- ZrTiS4 [P-3m1], neutral Zr vacancy, 24-atom cell, from the pure elements: SevenNet-l3i5 (machine-learned potential) (remark: doubtful: it includes the strain energy of another functional's geometry) formation enthalpy 8.18 eV